We ran RPBE//rev-vdW-DF2 on decomposition of adsorbed CFCO to adsorbed CF and adsorbed CO on the Ru(0001) surface and found that its activation barrier relative to the adsorbed reactant is 0.18 eV.